First-principles data

* ZrN (zirconium nitride) (#194), (10-10) surface, thickness t = 8.3 Å: GGA-PBE surface energy σ 2.02 J m-2
* PdNiSi2 (palladium nickel silicide) (#26): GGA-PBEsol N(E) within ~0.2 eV of E_F 0.243 states/eV per atom
* HfTiN2 (P4/mmm): GGA-PBEsol unit-cell edge length a 3.098 Å, lattice constant c 4.364 Å, D_calc 10.09 g/cm^3, mean distance to the closest neighbouring atom 2.182 Å, minimum interatomic distance 2.182 Å
* LaSiGeNbO8 (I-4m2): GGA-PBEsol elastic Debye temperature θ_D 463.2 K
* Al2InGa3Sb6 (aluminum indium gallium antimonide) (#157), (10-10) surface, thickness t = 13.1 Å: r²SCAN surface energy σ 0.51 J m-2
* AuInSn (R-3m), (11-20) surface, 9.3 Å film: GGA-PBEsol mean distance to the closest neighbouring atom 2.792 Å, slab thickness between the outermost nuclei 7.157 Å, minimum interatomic distance 2.733 Å
* SrZrPd4Ga4 (Cmm2), Pt substituting for Pd (site 2 of 3), 1 in 12: GGA-PBE unit-cell edge length a 5.913 Å, b 5.919 Å, lattice constant c 10.79 Å, average distance from the impurity site to the 5 nearest atoms 2.588 Å, volumetric strain based on volume per atom -0.002 %
* Li4MnFe3As4O16 (#6): GGA-PBE (remark: not the ground state) D_calc 4.117 g/cm^3, mean distance to the closest neighbouring atom 1.829 Å, unit-cell edge length a 4.938 Å, b 6.137 Å, lattice constant c 10.73 Å, conventional unit cell angle β 90.09 degrees
* CuPt-ordered GaAlAs2 (R3m), (11-20) surface, 16.0 Å film: HSE06@PBE computed energy gap 1.54 eV
* PdAuSn8 intermetallic (#21): PET-OMAD-S (machine-learned potential) lowest ω_opt(Γ) (< 0 if imaginary) 37.60 cm-1
* Sn2Pb3Si3 (tin lead silicide) (#6): GGA-PBE ΔH_mix relative to SnSi3 (R3m) and SnPb3 (R3m) 135.2 meV per atom
* CaMg2Bi2 intermetallic (#164), Sn_Bi, site fraction 1/12: r²SCAN unit-cell edge length a 4.742 Å, lattice constant c 7.686 Å, average distance from the impurity site to the 7 nearest atoms 3.018 Å, volumetric strain based on volume per atom -0.431 %